thermal ALD of Rh on Rh(111) from Rh(EtCp)(CO)2, then CH3CH(CH3)OH, doses: 10 Pa for 2 s then 100 Pa for 10 s, with 5 s purges; a mean-field microkinetic model on r²SCAN+rVV10//rev-vdW-DF2 (worse than guessing on published processes) (remark: this model missed its lab check; the model has no sink for the precursor's carbon, so any that stays limits growth; the slab's lower magnetic state isn't used; no growth of Rh, with solid C favoured; that may be false, as this functional puts deposition too far uphill; not yet steady); net Rh growth per cycle (100 °C): 0.00 atoms/nm²
gaseous InCl3(AsH3), name: (arsine)trichloroindium; B2GP-PLYP-D3(BJ)//ωB97X-D3(BJ) (remark: not checked against measurements; DFT may falsely share the charge between the ion's pieces); adiabatic ionization energy (the cation is in loosely held pieces): 9.57 eV
Pca2₁ HfO2 with 6.25% Y on cation sites and 3.12% F on anion sites, stress-free, one quasi-random Hf30Y2O62F2 cell, single domain, axis 1 the long one and 3 along the polarization as counted from fluorite; DFT-HSE06 (remark: not checked against measurements); elastic constant C44: 96 GPa; elastic constant C55: 86 GPa; elastic constant C66: 127 GPa
perovskite polymorph of DyAlO3, stress-free, space group Pnma, pseudocubic axes a ≤ b ≤ c; DFT (LDA) (remark: the same calculation in PBEsol on the r2SCAN+rVV10 structure missed its lab check); optical permittivity along a: 4.07; optical permittivity along b: 4.20; optical permittivity along c: 4.20
reduced-density amorphous InGaZnO4 (ρ = 5.24 g cm⁻³), O atom (neighbours Zn at 1.84 Å (which has 3 O), Ga at 1.86 Å (4 O), Zn at 1.90 Å (4 O); 3.05 Å from the defect) at an O vacancy (charge +2; the missing O was bonded to 2 Ga and 1 Zn; nearest metals Zn at 2.8 Å, Ga at 3.0 Å, Ga at 3.1 Å, Ga at 3.1 Å and Zn at 3.1 Å), 1 eV broadening, energy scale calibrated to ZnO's measured peak; r²SCAN with a full core hole (remark: not checked against measurements; a learned potential made the glass; includes a lasting rearrangement of the glass); peak cross-section of the O K-edge absorption (1st of 3 peaks): 1.18 Mb; peak cross-section of the O K-edge absorption (2nd of 3 peaks): 0.52 Mb; peak cross-section of the O K-edge absorption (3rd of 3 peaks): 0.49 Mb
anatase TiO2 with 1 In for Ti and 1 interstitial Li in 8 formula units, lowest arrangement found, stress-free, space group Cm, the ideal anatase cell's axes a ≤ b; PBEsol on r²SCAN+rVV10 geometries (remark: this method missed its lab check); optical permittivity along a: 6.28; optical permittivity along b: 6.23; optical permittivity along c: 5.82
gaseous WO2Et2, name: diethyldioxotungsten; ωB97M-V//ωB97X-D3(BJ) (remark: not checked against measurements); vertical ionization energy: 10.29 eV; adiabatic ionization energy (the cation is rearranged): 9.49 eV; vertical electron affinity: 0.73 eV; adiabatic electron affinity: 1.34 eV; anion vertical detachment energy: 2.02 eV
amorphous InGaZnO_x (In/Ga/Zn molar ratio 1/2/1), Zn atom (bonded to 5 O at 1.96 to 2.19 Å), defect-free, quenched sample 2; r²SCAN with semicore states (remark: such values missed their lab check; a learned potential made the glass); quadrupole coupling C_Q of ⁶⁷Zn: -23.7 MHz